According to LDA, the (11-20) surface plane of ZrMoN2 (P-6m2) (t_film = 4.5 Å) has a near-Fermi-level density of states (DOS, window half-width ≈ 0.2 eV) of 0.561 states/eV per atom.
According to r²SCAN, the (100) surface plane of C54 TiGe2 (t_film = 6.2 Å) has a near-Fermi-level density of states (DOS, window half-width ≈ 0.2 eV) of 0.761 states/eV per atom.
At the LDA level, the (001) surface plane of Fe (Fm-3m) (t_film = 18.7 Å) (remark: doubtful) shows a near-Fermi-level density of states (DOS, window half-width ≈ 0.2 eV) of 1.768 states/eV per atom.
At the PBEsol level, Pt2Mo-type VNi2 (Immm) shows a near-Fermi-level density of states (DOS, window half-width ≈ 0.2 eV) of 0.899 states/eV per atom and a mean Fermi speed of 3.343 10⁵ m/s.